Calculated properties

PET-MAD, on structures that it relaxed and DFT didn't run on MAB phase manganese aluminum boride(010) (remark: on (010), next to Mn) finished: MLIP activation barrier E_a for CH4 dissociation from the gas phase at MLIP-optimized geometries = 0.175 eV, MLIP activation barrier E_a for dissociation of adsorbed CH4 at MLIP-optimized geometries = 0.63 eV, CH4 dissociation TS energy from a machine-learning potential on structures it optimized = 0.18 eV, machine-learned force field (MLFF) energy of side-by-side CH4 dissociation products at MLFF-optimized geometries = -0.27 eV